Calculated properties

Crystal, Case, Method, Remark, Result
(111)-oriented polar orthorhombic Hf0.5Zr0.5O2 (space group Pca2_1) between short-circuited (0001)-oriented ruthenium electrodes, "8 cation planes thick, ordered alloy, hcp Ru strained to fit the film, abrupt single-domain model, polarization counted from cubic fluorite", r2SCAN+rVV10, not checked against measurements, out-of-plane zero-field polarization of the structure in the film's middle (counted from cubic fluorite) 34.0 μC/cm²; electric displacement field in the film's middle 34.5 μC/cm²; out-of-plane strain in the film's middle (relative to the bulk at the same in-plane lattice) 0.0 %; mean out-of-plane polar cation-anion offset in the bulk 0.17 Å
a shorted capacitor of polar (Pca21) HfO2 (001) between Ni-ended NiSi2(001) electrodes, "8 cation planes thick, fluorite-type NiSi2 strained to fit the film, abrupt single-domain model, polarization counted from cubic fluorite", r2SCAN+rVV10, not checked against measurements; the electrode is strained by up to 6.7%, out-of-plane zero-field polarization of the structure in the film's middle (counted from cubic fluorite) 58.8 μC/cm²; electric displacement field in the film's middle 59.1 μC/cm²; out-of-plane strain in the film's middle (relative to the bulk at the same in-plane lattice) -0.2 %
a shorted capacitor of tetragonal (P4mm) PbTiO3 (001) between Pt(001) electrodes, "17 cation planes thick, ending in TiO2, fcc Pt strained to fit the film, abrupt single-domain model, with Hf in place of all the outermost cations at its top interface, polarized away from the top interface", r2SCAN+rVV10, not checked against measurements, out-of-plane zero-field polarization of the structure in the film's middle 91.9 μC/cm²; electric displacement field in the film's middle 91.8 μC/cm²; out-of-plane strain in the film's middle (relative to the bulk at the same in-plane lattice) 0.1 %; mean out-of-plane polar cation-anion offset in the bulk 0.41 Å
"shorted metal/ZnO/metal structure ((0001)-oriented wurtzite film, Ru(0001) electrodes)", "8 cation planes thick, hcp Ru strained to fit the film, abrupt single-domain model", r2SCAN+rVV10, "not checked against measurements; carriers spilled into the film in r2SCAN+rVV10, so barriers and fields reflect a pinned band edge, not the interface", out-of-plane zero-field polarization of the structure in the film's middle (counted from the layered hexagonal structure) 87.8 μC/cm²; electric displacement field in the film's middle 90.4 μC/cm²
a shorted capacitor of wurtzite Al0.67Sc0.33N (0001) between SrO-ended SrNbO3(001) electrodes, "8 cation planes thick, ordered alloy with zigzag chains of the rarer cation, cubic perovskite SrNbO3 strained to fit the film, abrupt single-domain model", r2SCAN+rVV10, "not checked against measurements; an electrode reconstructed; carriers spilled into the film in r2SCAN+rVV10, so barriers and fields reflect a pinned band edge, not the interface", out-of-plane zero-field polarization of the structure in the film's middle (counted from the layered hexagonal structure) 81.5 μC/cm²; electric displacement field in the film's middle 74.4 μC/cm²
a shorted capacitor of wurtzite AlN (0001) between Co-ended CoAl(001) electrodes, "8 cation planes thick, CsCl-type CoAl strained to fit the film, abrupt single-domain model", r2SCAN+rVV10, not checked against measurements, out-of-plane zero-field polarization of the structure in the film's middle (counted from the layered hexagonal structure) 133.5 μC/cm²; electric displacement field in the film's middle 132.0 μC/cm²; out-of-plane strain in the film's middle (relative to the bulk at the same in-plane lattice) -0.1 %; mean out-of-plane polar cation-anion offset in the bulk 0.59 Å
short-circuited TiN(111)/Hf0.5Zr0.5O2(001)/TiN(111) capacitor with a polar Pca2_1 film and Ti-terminated electrodes, "8 cation planes thick, ordered alloy, rock-salt TiN strained to fit the film, abrupt single-domain model, polarization counted from cubic fluorite, with 1/2 O removed for each outermost cation at its top interface, polarized toward the top interface", r2SCAN+rVV10, not checked against measurements; the film became distorted at an interface, out-of-plane zero-field polarization of the structure in the film's middle (counted from cubic fluorite) 51.0 μC/cm²; electric displacement field in the film's middle 50.4 μC/cm²; out-of-plane strain in the film's middle (relative to the bulk at the same in-plane lattice) 0.1 %; mean out-of-plane polar cation-anion offset in the bulk 0.29 Å
wurtzite Al0.75Sc0.25N(0001) capacitor with B-terminated TiB2(0001) electrodes under short-circuit boundary conditions, "8 cation planes thick, ordered alloy with zigzag chains of the rarer cation, AlB2-type TiB2 strained to fit the film, abrupt single-domain model", r2SCAN+rVV10, not checked against measurements; the electrode is strained by up to 6.8%, out-of-plane zero-field polarization of the structure in the film's middle (counted from the layered hexagonal structure) 122.6 μC/cm²; electric displacement field in the film's middle 126.1 μC/cm²; out-of-plane strain in the film's middle (relative to the bulk at the same in-plane lattice) 0.6 %
a shorted capacitor of polar (Pca21) Hf0.5Zr0.5O2 (111) between Ir(111) electrodes, "6 cation planes thick, ordered alloy, fcc Ir strained to fit the film, abrupt single-domain model, polarization counted from cubic fluorite", r2SCAN+rVV10, not checked against measurements, out-of-plane zero-field polarization of the structure in the film's middle (counted from cubic fluorite) 33.8 μC/cm²; electric displacement field in the film's middle 34.3 μC/cm²; out-of-plane strain in the film's middle (relative to the bulk at the same in-plane lattice) 0.0 %; mean out-of-plane polar cation-anion offset in the bulk 0.17 Å
"shorted capacitor of (0001)-oriented wurtzite-type Al0.67Sc0.33N with (001)-oriented, SrO-terminated SrMoO3 electrodes", "8 cation planes thick, ordered alloy with zigzag chains of the rarer cation, cubic perovskite SrMoO3 strained to fit the film, abrupt single-domain model", r2SCAN+rVV10, "not checked against measurements; an electrode reconstructed; carriers spilled into the film in r2SCAN+rVV10, so barriers and fields reflect a pinned band edge, not the interface", out-of-plane zero-field polarization of the structure in the film's middle (counted from the layered hexagonal structure) 69.9 μC/cm²
a shorted capacitor of wurtzite AlN (0001) between Ti-ended TiN(111) electrodes, "8 cation planes thick, rock-salt TiN strained to fit the film, abrupt single-domain model", r2SCAN+rVV10, not checked against measurements, out-of-plane zero-field polarization of the structure in the film's middle (counted from the layered hexagonal structure) 136.2 μC/cm²; out-of-plane strain in the film's middle (relative to the bulk at the same in-plane lattice) 0.1 %; mean out-of-plane polar cation-anion offset in the bulk 0.59 Å
Cu(111)/Pca2_1-Hf0.5Zr0.5O2(111)/Cu(111) junction in short circuit, "6 cation planes thick, ordered alloy, fcc Cu strained to fit the film, abrupt single-domain model, polarization counted from cubic fluorite", r2SCAN+rVV10, not checked against measurements; the electrode is strained by up to 5.7%, out-of-plane zero-field polarization of the structure in the film's middle (counted from cubic fluorite) 30.3 μC/cm²; electric displacement field in the film's middle 30.0 μC/cm²; out-of-plane strain in the film's middle (relative to the bulk at the same in-plane lattice) 0.0 %
short-circuited NiSi2(001)/AlN(0001)/NiSi2(001) capacitor with a wurtzite film and Ni-terminated electrodes, "8 cation planes thick, fluorite-type NiSi2 strained to fit the film, abrupt single-domain model", r2SCAN+rVV10, not checked against measurements; an electrode reconstructed, out-of-plane zero-field polarization of the structure in the film's middle (counted from the layered hexagonal structure) 133.1 μC/cm²; electric displacement field in the film's middle 131.4 μC/cm²; out-of-plane strain in the film's middle (relative to the bulk at the same in-plane lattice) -0.1 %
a shorted capacitor of polar (Pca21) ZrO2 (001) between Ti-ended TiN(111) electrodes, "6 cation planes thick, rock-salt TiN strained to fit the film, abrupt single-domain model, polarization counted from cubic fluorite", r2SCAN+rVV10, not checked against measurements; the film is so thin that its interfaces distort its middle, out-of-plane zero-field polarization of the structure in the film's middle (counted from cubic fluorite) 41.5 μC/cm²; electric displacement field in the film's middle 40.3 μC/cm²; out-of-plane strain in the film's middle (relative to the bulk at the same in-plane lattice) 0.5 %
tetragonal P4mm PbTiO3(001) ferroelectric capacitor with Cr(001) electrodes under short-circuit boundary conditions, "17 cation planes thick, ending in PbO, bcc Cr strained to fit the film, abrupt single-domain model", r2SCAN+rVV10, "not checked against measurements; carriers spilled into the film in r2SCAN+rVV10, so barriers and fields reflect a pinned band edge, not the interface", out-of-plane zero-field polarization of the structure in the film's middle 93.1 μC/cm²; electric displacement field in the film's middle 93.4 μC/cm²
(001)-oriented polar orthorhombic Hf0.5Zr0.5O2 (space group Pca2_1) between short-circuited (110)-oriented tungsten electrodes, "8 cation planes thick, ordered alloy, bcc W strained to fit the film, abrupt single-domain model, polarization counted from cubic fluorite, with Ta in place of all the outermost cations and 1/2 O added for each outermost cation at its top interface, polarized away from the top interface", r2SCAN+rVV10, not checked against measurements, out-of-plane zero-field polarization of the structure in the film's middle (counted from cubic fluorite) 54.6 μC/cm²; electric displacement field in the film's middle 54.6 μC/cm²; out-of-plane strain in the film's middle (relative to the bulk at the same in-plane lattice) -0.1 %; mean out-of-plane polar cation-anion offset in the bulk 0.29 Å
a shorted capacitor of polar (Pca21) HfO2 (001) between LaO-ended LaNiO3(001) electrodes, "8 cation planes thick, cubic perovskite LaNiO3 strained to fit the film, abrupt single-domain model, polarization counted from cubic fluorite", r2SCAN+rVV10, not checked against measurements; the electrode is strained by up to 6.6%; an electrode reconstructed, out-of-plane zero-field polarization of the structure in the film's middle (counted from cubic fluorite) 53.0 μC/cm²; electric displacement field in the film's middle 52.2 μC/cm²; out-of-plane strain in the film's middle (relative to the bulk at the same in-plane lattice) 0.1 %
wurtzite-phase Ga0.67Sc0.33N(0001) layer between two platinum (111) contacts held at the same potential, "8 cation planes thick, ordered alloy with zigzag chains of the rarer cation, fcc Pt strained to fit the film, abrupt single-domain model", r2SCAN+rVV10, not checked against measurements, out-of-plane zero-field polarization of the structure in the film's middle (counted from the layered hexagonal structure) 115.7 μC/cm²; electric displacement field in the film's middle 116.5 μC/cm²; out-of-plane strain in the film's middle (relative to the bulk at the same in-plane lattice) 0.1 %; mean out-of-plane polar cation-anion offset in the bulk 0.58 Å
a shorted capacitor of wurtzite Al0.67Sc0.33N (0001) between Ti-ended TiN(111) electrodes, "16 cation planes thick, ordered alloy with zigzag chains of the rarer cation, rock-salt TiN strained to fit the film, abrupt single-domain model", r2SCAN+rVV10, not checked against measurements; the electrode is strained by up to 5.6%, out-of-plane zero-field polarization of the structure in the film's middle (counted from the layered hexagonal structure) 109.5 μC/cm²; electric displacement field in the film's middle 111.0 μC/cm²; out-of-plane strain in the film's middle (relative to the bulk at the same in-plane lattice) 0.3 %
short-circuited NbN(111)/ZnO(0001)/NbN(111) capacitor with a wurtzite film and Nb-terminated electrodes, "8 cation planes thick, rock-salt NbN strained to fit the film, single domain", r2SCAN+rVV10, "not checked against measurements; an interface reacted; carriers spilled into the film in r2SCAN+rVV10, so barriers and fields reflect a pinned band edge, not the interface", out-of-plane zero-field polarization of the structure in the film's middle (counted from the layered hexagonal structure) 88.0 μC/cm²; electric displacement field in the film's middle 90.5 μC/cm²
tetragonal PbTiO3(001) film (space group P4mm) between two short-circuited RuO2-terminated SrRuO3(001) electrodes, "17 cation planes thick, ending in PbO, at -2% biaxial strain, cubic perovskite SrRuO3 strained to fit the film, abrupt single-domain model", r2SCAN+rVV10, "not checked against measurements; carriers spilled into the film in r2SCAN+rVV10, so barriers and fields reflect a pinned band edge, not the interface", out-of-plane zero-field polarization of the structure in the film's middle 94.5 μC/cm²
a shorted capacitor of wurtzite AlN (0001) between Hf-ended HfN(111) electrodes, "8 cation planes thick, rock-salt HfN strained to fit the film, abrupt single-domain model", r2SCAN+rVV10, not checked against measurements, out-of-plane zero-field polarization of the structure in the film's middle (counted from the layered hexagonal structure) 139.3 μC/cm²; electric displacement field in the film's middle 143.3 μC/cm²; out-of-plane strain in the film's middle (relative to the bulk at the same in-plane lattice) 0.4 %; mean out-of-plane polar cation-anion offset in the bulk 0.59 Å
(111)-oriented polar orthorhombic ZrO2 (space group Pca2_1) between short-circuited (0001)-oriented ruthenium electrodes, "6 cation planes thick, hcp Ru strained to fit the film, abrupt single-domain model, polarization counted from cubic fluorite", r2SCAN+rVV10, not checked against measurements, out-of-plane zero-field polarization of the structure in the film's middle (counted from cubic fluorite) 35.5 μC/cm²; electric displacement field in the film's middle 36.3 μC/cm²; out-of-plane strain in the film's middle (relative to the bulk at the same in-plane lattice) 0.0 %; mean out-of-plane polar cation-anion offset in the bulk 0.17 Å
tetragonal PbTiO3(001) film (space group P4mm) between two short-circuited IrO2-terminated SrIrO3(001) electrodes, "17 cation planes thick, ending in PbO, cubic perovskite SrIrO3 strained to fit the film, abrupt single-domain model", r2SCAN+rVV10, "not checked against measurements; a band edge is near the Fermi level in r2SCAN+rVV10, so carriers may spill into the film", out-of-plane zero-field polarization of the structure in the film's middle 75.7 μC/cm²; electric displacement field in the film's middle 73.7 μC/cm²